Computed values

Sc5Ga3 [C2/m, #12] by r²SCAN → orbital-resolved DOS at EF for Sc 3d (eV⁻¹ per Sc atom) 0.94, orbital-resolved DOS at EF for Ga 4s (eV⁻¹ per Ga atom) 0.019, orbital-resolved DOS at EF for Ga 4p (eV⁻¹ per Ga atom) 0.42
Ni2MnAl [Fm-3m] by r²SCAN → orbital-resolved DOS at EF for Ni 3d (eV⁻¹ per Ni atom) 1.03, orbital-resolved DOS at EF for Mn 3d (eV⁻¹ per Mn atom) 0.29, orbital-resolved DOS at EF for Al 3p (eV⁻¹ per Al atom) 0.40
BaRhAl11 [C2/m, #12] by r²SCAN → orbital-resolved DOS at EF for Ba 5d (eV⁻¹ per Ba atom) 0.36, orbital-resolved DOS at EF for Rh 4d (eV⁻¹ per Rh atom) 0.36, orbital-resolved DOS at EF for Al 3p (eV⁻¹ per Al atom) 0.23
Sr2Au2Zn [C2/m, #12] by r²SCAN → orbital-resolved DOS at EF for Sr 4d (eV⁻¹ per Sr atom) 0.55, orbital-resolved DOS at EF for Au 5d (eV⁻¹ per Au atom) 0.041, orbital-resolved DOS at EF for Zn 3d (eV⁻¹ per Zn atom) 0.004
Zr4Pt2O [I4/mmm, #139] by r²SCAN → orbital-resolved DOS at EF for Zr 4d (eV⁻¹ per Zr atom) 0.52, orbital-resolved DOS at EF for Pt 5d (eV⁻¹ per Pt atom) 0.10, orbital-resolved DOS at EF for O 2p (eV⁻¹ per O atom) 0.016
La2RhGe3 [Pmm2, #25] by r²SCAN → orbital-resolved DOS at EF for La 5d (eV⁻¹ per La atom) 0.42, orbital-resolved DOS at EF for La 4f (eV⁻¹ per La atom) 0.071, orbital-resolved DOS at EF for Rh 4d (eV⁻¹ per Rh atom) 0.46, orbital-resolved DOS at EF for Ge 4s (eV⁻¹ per Ge atom) 0.022, orbital-resolved DOS at EF for Ge 4p (eV⁻¹ per Ge atom) 0.25
MgPt3O8 [R-3m, #166] by r²SCAN+rVV10 → orbital-resolved DOS at EF for Pt 5d (eV⁻¹ per Pt atom) 0.18, orbital-resolved DOS at EF for O 2p (eV⁻¹ per O atom) 0.096
La2Ni4AgSn3 [P-4m2, #115] by r²SCAN → orbital-resolved DOS at EF for La 5d (eV⁻¹ per La atom) 0.79, orbital-resolved DOS at EF for La 4f (eV⁻¹ per La atom) 0.089, orbital-resolved DOS at EF for Ni 3d (eV⁻¹ per Ni atom) 0.72, orbital-resolved DOS at EF for Ag 4d (eV⁻¹ per Ag atom) 0.088, orbital-resolved DOS at EF for Sn 5s (eV⁻¹ per Sn atom) 0.043, orbital-resolved DOS at EF for Sn 5p (eV⁻¹ per Sn atom) 0.54
Ca5Pt2Sn5 [C2/m, #12] by r²SCAN → orbital-resolved DOS at EF for Ca 3d (eV⁻¹ per Ca atom) 0.35, orbital-resolved DOS at EF for Pt 5d (eV⁻¹ per Pt atom) 0.32, orbital-resolved DOS at EF for Sn 5s (eV⁻¹ per Sn atom) 0.037, orbital-resolved DOS at EF for Sn 5p (eV⁻¹ per Sn atom) 0.64
Mn6SiB2 [Immm] by r²SCAN → orbital-resolved DOS at EF for Mn 3d (eV⁻¹ per Mn atom) 0.55, orbital-resolved DOS at EF for Si 3p (eV⁻¹ per Si atom) 0.20, orbital-resolved DOS at EF for B 2p (eV⁻¹ per B atom) 0.077
Ba4LaPd3O12 [C2/m, #12] by r²SCAN → orbital-resolved DOS at EF for Ba 5d (eV⁻¹ per Ba atom) 0.064, orbital-resolved DOS at EF for La 5d (eV⁻¹ per La atom) 0.030, orbital-resolved DOS at EF for La 4f (eV⁻¹ per La atom) 0.036, orbital-resolved DOS at EF for Pd 4d (eV⁻¹ per Pd atom) 0.88, orbital-resolved DOS at EF for O 2p (eV⁻¹ per O atom) 0.45
Mg9InGa2 [P4/mmm, #123] by r²SCAN → orbital-resolved DOS at EF for In 5s (eV⁻¹ per In atom) 0.067, orbital-resolved DOS at EF for In 5p (eV⁻¹ per In atom) 0.71, orbital-resolved DOS at EF for Ga 4s (eV⁻¹ per Ga atom) 0.057, orbital-resolved DOS at EF for Ga 4p (eV⁻¹ per Ga atom) 0.72
Ti3TaC4 [Cmmm, #65] by r²SCAN → orbital-resolved DOS at EF for Ti 3d (eV⁻¹ per Ti atom) 0.29, orbital-resolved DOS at EF for Ta 5d (eV⁻¹ per Ta atom) 0.24, orbital-resolved DOS at EF for C 2p (eV⁻¹ per C atom) 0.13
BaMg2InGe [I4mm, #107] by r²SCAN → orbital-resolved DOS at EF for Ba 5d (eV⁻¹ per Ba atom) 0.35, orbital-resolved DOS at EF for In 5s (eV⁻¹ per In atom) 0.020, orbital-resolved DOS at EF for In 5p (eV⁻¹ per In atom) 0.65, orbital-resolved DOS at EF for Ge 4s (eV⁻¹ per Ge atom) 0.018, orbital-resolved DOS at EF for Ge 4p (eV⁻¹ per Ge atom) 0.18
Ho3Mn3Ga2Si [P-62m] by r²SCAN → orbital-resolved DOS at EF for Ho 5d (eV⁻¹ per Ho atom) 0.53, orbital-resolved DOS at EF for Mn 3d (eV⁻¹ per Mn atom) 0.50, orbital-resolved DOS at EF for Ga 4s (eV⁻¹ per Ga atom) 0.008, orbital-resolved DOS at EF for Ga 4p (eV⁻¹ per Ga atom) 0.24, orbital-resolved DOS at EF for Si 3p (eV⁻¹ per Si atom) 0.14
Sr2RuTaO6 [Fm-3m] by r²SCAN → orbital-resolved DOS at EF for Sr 4d (eV⁻¹ per Sr atom) 0.035, orbital-resolved DOS at EF for Ru 4d (eV⁻¹ per Ru atom) 2.28, orbital-resolved DOS at EF for Ta 5d (eV⁻¹ per Ta atom) 0.050, orbital-resolved DOS at EF for O 2p (eV⁻¹ per O atom) 0.13
LiYPd2P2 [P-3m1] by r²SCAN → orbital-resolved DOS at EF for Y 4d (eV⁻¹ per Y atom) 0.46, orbital-resolved DOS at EF for Pd 4d (eV⁻¹ per Pd atom) 0.36, orbital-resolved DOS at EF for P 3p (eV⁻¹ per P atom) 0.48
La3Cu2Te7 [Ama2, #40] by r²SCAN+rVV10 → orbital-resolved DOS at EF for La 5d (eV⁻¹ per La atom) 0.020, orbital-resolved DOS at EF for La 4f (eV⁻¹ per La atom) 0.014, orbital-resolved DOS at EF for Cu 3d (eV⁻¹ per Cu atom) 0.044, orbital-resolved DOS at EF for Te 5s (eV⁻¹ per Te atom) 0.007, orbital-resolved DOS at EF for Te 5p (eV⁻¹ per Te atom) 0.087
Ti4ZnC2As [P-6m2, #187] by r²SCAN → orbital-resolved DOS at EF for Ti 3d (eV⁻¹ per Ti atom) 1.01, orbital-resolved DOS at EF for Zn 3d (eV⁻¹ per Zn atom) 0.020, orbital-resolved DOS at EF for C 2p (eV⁻¹ per C atom) 0.12, orbital-resolved DOS at EF for As 4s (eV⁻¹ per As atom) 0.016, orbital-resolved DOS at EF for As 4p (eV⁻¹ per As atom) 0.86
Cs7Au4At [Cm, #8] by r²SCAN → orbital-resolved DOS at EF for Au 5d (eV⁻¹ per Au atom) 0.007, orbital-resolved DOS at EF for At 6p (eV⁻¹ per At atom) 0.079
Ca2Ir2InGa3 [Cm, #8] by r²SCAN → orbital-resolved DOS at EF for Ca 3d (eV⁻¹ per Ca atom) 0.30, orbital-resolved DOS at EF for Ir 5d (eV⁻¹ per Ir atom) 0.47, orbital-resolved DOS at EF for In 5s (eV⁻¹ per In atom) 0.058, orbital-resolved DOS at EF for In 5p (eV⁻¹ per In atom) 0.47, orbital-resolved DOS at EF for Ga 4s (eV⁻¹ per Ga atom) 0.053, orbital-resolved DOS at EF for Ga 4p (eV⁻¹ per Ga atom) 0.46
CeScGe [I4/mmm, #139] by r²SCAN → orbital-resolved DOS at EF for Ce 5d (eV⁻¹ per Ce atom) 0.50, orbital-resolved DOS at EF for Ce 4f (eV⁻¹ per Ce atom) 0.44, orbital-resolved DOS at EF for Sc 3d (eV⁻¹ per Sc atom) 1.20, orbital-resolved DOS at EF for Ge 4s (eV⁻¹ per Ge atom) 0.008, orbital-resolved DOS at EF for Ge 4p (eV⁻¹ per Ge atom) 0.11
Mg3Ga4Ge2 [P-62m, #189] by r²SCAN → orbital-resolved DOS at EF for Ga 4s (eV⁻¹ per Ga atom) 0.14, orbital-resolved DOS at EF for Ga 4p (eV⁻¹ per Ga atom) 0.24, orbital-resolved DOS at EF for Ge 4s (eV⁻¹ per Ge atom) 0.070, orbital-resolved DOS at EF for Ge 4p (eV⁻¹ per Ge atom) 0.35
Ca2Rh6B [Fm-3m] by r²SCAN → orbital-resolved DOS at EF for Ca 3d (eV⁻¹ per Ca atom) 0.19, orbital-resolved DOS at EF for Rh 4d (eV⁻¹ per Rh atom) 0.74, orbital-resolved DOS at EF for B 2p (eV⁻¹ per B atom) 0.24
LaPt [Pnma] by r²SCAN → orbital-resolved DOS at EF for La 5d (eV⁻¹ per La atom) 0.70, orbital-resolved DOS at EF for La 4f (eV⁻¹ per La atom) 0.065, orbital-resolved DOS at EF for Pt 5d (eV⁻¹ per Pt atom) 0.091
ScCu6Al6 [Immm, #71] by r²SCAN → orbital-resolved DOS at EF for Sc 3d (eV⁻¹ per Sc atom) 0.66, orbital-resolved DOS at EF for Cu 3d (eV⁻¹ per Cu atom) 0.074, orbital-resolved DOS at EF for Al 3p (eV⁻¹ per Al atom) 0.23
YScP2 [P4/mmm] by r²SCAN → orbital-resolved DOS at EF for Y 4d (eV⁻¹ per Y atom) 0.089, orbital-resolved DOS at EF for Sc 3d (eV⁻¹ per Sc atom) 0.10, orbital-resolved DOS at EF for P 3p (eV⁻¹ per P atom) 0.076
La4IrPt3 [Pmm2, #25] by r²SCAN → orbital-resolved DOS at EF for La 5d (eV⁻¹ per La atom) 0.79, orbital-resolved DOS at EF for La 4f (eV⁻¹ per La atom) 0.076, orbital-resolved DOS at EF for Ir 5d (eV⁻¹ per Ir atom) 0.22, orbital-resolved DOS at EF for Pt 5d (eV⁻¹ per Pt atom) 0.11
RbGa2Bi2 [I4/mmm, #139] by r²SCAN+rVV10 → orbital-resolved DOS at EF for Ga 4s (eV⁻¹ per Ga atom) 0.12, orbital-resolved DOS at EF for Ga 4p (eV⁻¹ per Ga atom) 0.080, orbital-resolved DOS at EF for Bi 6s (eV⁻¹ per Bi atom) 0.005, orbital-resolved DOS at EF for Bi 6p (eV⁻¹ per Bi atom) 0.10
LiC6 [P6/mmm, #191] by r²SCAN → orbital-resolved DOS at EF for C 2p (eV⁻¹ per C atom) 0.17
Ba8Ni2Cu [C2/m, #12] by r²SCAN → orbital-resolved DOS at EF for Ba 5d (eV⁻¹ per Ba atom) 0.64, orbital-resolved DOS at EF for Ni 3d (eV⁻¹ per Ni atom) 0.16, orbital-resolved DOS at EF for Cu 3d (eV⁻¹ per Cu atom) 0.038
Mg2Cu3Zn [R-3m, #166] by r²SCAN → orbital-resolved DOS at EF for Cu 3d (eV⁻¹ per Cu atom) 0.086, orbital-resolved DOS at EF for Zn 3d (eV⁻¹ per Zn atom) 0.008